First-principles data

## Y₆Al₂C (Fm-3m, no. 225)
HSE06 results
calculated band gap: 0.00 eV

## CsCl-type CoSi (Pm-3m)
HSEsol results
calculated band gap: 0.00 eV

## Cd₂Hg₄STe₅ (P3m1, no. 156), +1.5% [1-100] uniaxial strain, lateral dimensions fixed
LDA results
calculated band gap: 0.00 eV

## Ag3CuCl4 (I-42m), +2.4% biaxial strain in the (100) plane
DD-r2SCANH results
calculated band gap: 3.08 eV

## AuBO₂ (Fmmm, no. 69)
HSE06 results
calculated band gap: 2.47 eV

## Y₂O₂Te (I4/mmm, no. 139), pressure: 2.5 GPa
HSE06 results
calculated band gap: 1.68 eV

## Ca₂MgNBi (P4/mmm, no. 123)
WC results
calculated band gap: 0.00 eV

## Rh2O3(II)-type Ga₂O₃, +1% (010) biaxial strain
GLLB-SC results
calculated band gap: 4.52 eV
experimental value: unstrained Ga2O3 (monoclinic, C2/m): band gap 4.9 eV